{"formula": "ScTi2Ga2", "sg": "P4/mbm", "xc": "DFT-r2SCAN", "heat of formation [eV per atom]": -0.5}
{"formula": "CaYMg6", "sg": "Amm2", "xc": "DFT-r2SCAN", "heat of formation [eV per atom]": -0.1}